According to WC, Pt$_{2}$Zn$_{3}$Sn$_{2}$ (P6$_{3}$/mmc) has a density of states within about 0.4 eV of the Fermi level of 0.269 states/eV per atom.